Simulation summary

Task: estimate the HSE result for BaScV₂O₈ (P-3m1, #164).
Answer: calculated single-spin-channel band gap 5.28 eV

Q: What does r²SCAN give for Sr₂(CN₂)Cl₂ (C2/m, #12)?
A: The N-site V_zz is 1.33 ×10²¹ V/m², the EFG asymmetry (N) is 0.02, the magnitude of the N quadrupole coupling constant is 0.659 MHz, the highest-frequency N NQR line is 0.497 MHz, the Cl-site V_zz is 0.87 ×10²¹ V/m² and the EFG asymmetry (Cl) is 0.26.

Q: What does r²SCAN give for Y₃Cu₂Si₄ (C2/m, #12)?
A: The ε_2^inter(0.5 eV) is 39, the ε_2^inter(0.75 eV) is 27, the ε_2^inter(1 eV) is 21, the ε_2^inter(1.25 eV) is 20, the ε_2^inter(1.5 eV) is 19 and the ε_2^inter(2 eV) is 16.

Q: What does r2SCAN+U give for potassium vanadyl phosphate (KVO(PO₄)) (P2₁2₁2₁, #19)?
A: The average atomic basin volume of potassium from Bader analysis is 19.3 Å^3, the average atomic basin volume of vanadium from Bader analysis is 8.3 Å^3, the average atomic basin volume of phosphorus from Bader analysis is 2.8 Å^3 and the average atomic basin volume of oxygen from Bader analysis is 17.2 Å^3.

Task: estimate the r2SCAN+rVV10 shifted to the HSE06 gap result for ZnAu₂F₈ (C2/m, #12).
Answer: refractive index n (λ → ∞) 1.74, electronic part of the relative permittivity (ε_el) 3.02, n at 589 nm 1.77, static electronic birefringence 0.278, Δn(589 nm) 0.304 and reciprocal dispersive power 30

Task: estimate the r²SCAN result for PaNpZr₂N₄ (P2/m, #10).
Answer: modulus of the Np atomic spin moment with SO coupling 2.72 μ_B

Q: What does r²SCAN give for PdPtAg₁₄ (Amm2, #38)?
A: The ρλ product along the least favorable axis is 12.5 ×10⁻¹⁶ Ω m².

Q: What does r2SCAN+rVV10 give for TlCePdSe₃ (P2₁/m, #11)?
A: The absorption cross section per particle volume (C_abs/V) for a small sphere immersed in water, 400 to 700 nm is 11 μm²/μm³ and the absorption cross section per particle volume (C_abs/V) for a small sphere immersed in water, 700 to 1350 nm is 4.7 μm²/μm³.

Task: estimate the r2SCAN+U result for Mg₃Mn₂O₈ (Cmce, #64).
Answer: average atomic basin volume of magnesium from Bader analysis 4.6 Å^3, average atomic basin volume of manganese from Bader analysis 7.5 Å^3 and average atomic basin volume of oxygen from Bader analysis 13.9 Å^3

Task: estimate the r2SCAN + SOC result for C4H20B6N2O14 (P-1).
Answer: SOC-induced valence-band spin splitting 0.00 meV, spin-splitting parameter α of the valence band 0.00 eV Å, SOC-induced conduction-band spin splitting 0.00 meV and k-linear conduction-band spin-splitting coefficient 0.00 eV Å

Q: What does r2SCAN+rVV10 give for SnGe₂Cl₆ (C2/c, #15)?
A: The NN Ge–Cl separation is 2.29 Å and the NN Sn–Cl separation is 2.59 Å.

Q: What does r²SCAN give for CoRhS4 (P21/c)?
A: The closest S–S contact distance is 2.10 Å, the NN Co–S separation is 2.36 Å and the NN Rh–S separation is 2.38 Å.